DFT results

| crystal | symmetry | system | theory | remark | result | measured |
|---|---|---|---|---|---|---|
| BaScInSi2 | Cmmm | +2.4% (001) biaxial strain | DFT (PBE) | - | computed band gap 0.00 eV | - |
| Zn5S3Te2 | R3m | - | PET-OMat-S (machine-learned potential) | - | volume 23.8 Å³/atom | - |
| MoO2 | Fm-3m | - | DFT (PBE) | - | density 6.984 g/cm³; mean distance to the nearest neighbour 2.146 Å; lattice constant a 4.955 Å; shortest distance from Mo to another atom 2.146 Å | MoO2 (P21/c): density = 6.4 g/cm³ (283 K) |
| cubic SrTiO3 | - | +2% (001) biaxial strain | DFT (PBEsol) | - | lowest optical phonon at the zone centre (negative if imaginary) -190.6 cm⁻¹; mean electronic relative permittivity 6.431 | unstrained SrTiO3 (perovskite, Pm-3m): electronic permittivity = 5.2 |
| Cr3SnO | P-4m2 | - | PET-OMat-S (machine-learned potential) | doubtful | volume 16.5 Å³/atom | - |
| Zn2PF | R-3m | - | DFT (r2SCAN) | - | density of states within about 0.2 eV of the Fermi level 0.153 states/eV per atom; mean Fermi velocity 5.047 10⁵ m/s | - |
| Ga6AlP2As5 | R3m | +1% uniaxial strain parallel to [0001] | DFT (r2SCAN) | - | mean transverse strain -0.172 % | - |
| LuFe6Ge3Si3 | P-6m2 | +0.8% uniaxial strain parallel to [0001] | DFT (PBEsol) | doubtful | energy relative to the unstrained cell 0.746 meV/atom | - |
| TiNb2TaC4 | P2/m | +0.8% (010) biaxial strain | PET-MAD-S 1.6 (machine-learned potential) | - | volume 11.1 Å³/atom | - |
| BaSrAu10 | P6/mmm | -0.8% uniaxial strain parallel to [0001] | PBEsol+D3(BJ) | doubtful: it includes the strain energy of another functional's geometry | energy relative to the unstrained cell -0.061 meV/atom | - |
| In2NAs | P-4m2 | - | DFT (r2SCAN) | - | bulk modulus 87 GPa | - |
| Ag3Fe | Fm-3m | - | AM05 | - | magnetic moment 0.75 μB/atom | - |
| Li4AgInSn2 | R-3m | - | DFT (LDA) | doubtful: it includes the strain energy of another functional's geometry | formation energy -0.35 eV/atom | - |
| La2ScAlO6 | P4/mmm | at 5 GPa | DFT (PBE) | - | lattice constant a 3.936 Å; lattice constant c 7.743 Å; density 6.170 g/cm³; mean distance to the nearest neighbour 2.073 Å; shortest distance from Al to its first shell of neighbours 1.818 Å; longest distance from Al to its first shell of neighbours 1.968 Å | - |
| Li3Ga2FeS6 | - | freestanding sheet | hybrid DFT (HSE06) | not the ground state | electron affinity 5.20 eV | - |
| CdAl2HfO6 | P-3m1 | -1.5% biaxial strain in the (0001) plane | PET-MAD-S 1.6 (machine-learned potential) | - | volume 11.0 Å³/atom | - |